Simulation summary

Compound	Symmetry	Theory	Remark	Calculated band gap [eV]
Ge2TeS2	No. 9	r2SCAN+rVV10	-	1.4
Ba4Ir2O9	No. 164	r2SCAN	-	0.0
LaCd3As3	No. 40	HSE06	-	1.1
BaMo2TeO9	No. 4	r2SCAN	-	3.1
RbNiAs	P4/nmm	r2SCAN	-	0.0
LaBi3Ni4O12	P1	HSE06	-	0.5
SrCaYRuO6	No. 4	HSE06	-	2.5
YSc(PO4)2	No. 119	HSE06	-	6.3
YAl3O6	No. 15	HSE06	-	6.2
Ni5O4(AsO4)2	No. 12	r2SCAN	-	0.0
Ca3Ga2O6	P21/c	HSE06	-	4.4
MnCo5	No. 189	r2SCAN	-	0.0
Ba2AgAu2	C2/m	HSE06	-	0.0
RaSbO2Br	No. 63	r2SCAN+rVV10	-	3.0
K2Mg3H8	No. 65	HSE06	-	3.9
LiSb3O4Cl2	No. 38	r2SCAN+rVV10	-	2.4
ZnSiN2	I-42d	HSE06	-	4.6
Na2MgGeTe4	No. 82	HSE06	-	1.9
BaW2TeO9	No. 4	HSE06	-	4.6
SrYIn	No. 62	r2SCAN	-	0.1
tetragonal copper(II) chromite	No. 141	HSE06	-	2.2
wolframite-type scandium tantalate	-	HSE06	-	5.8
KGa3	No. 119	r2SCAN	-	0.4
Sr2CrOsO6	R-3	r2SCAN	-	1.0
LiCuO	No. 139	r2SCANh	-	2.2
NaYBeF6	P21/m	G0W0 with spin-orbit coupling	-	11.8
La8GeAs5	No. 82	r2SCAN+rVV10	-	0.0
BaMgO2	No. 152	HSE06	-	4.7
perovskite SrBiO3	-	r2SCAN	-	0.7
Mg4TeSe3	R3m	r2SCAN+rVV10	-	2.2
ordered AlSb0.5P0.5	No. 122	HSE06	-	1.8
quadruple perovskite NdCu3Fe4O12	-	r2SCAN+U	4f levels left out	1.0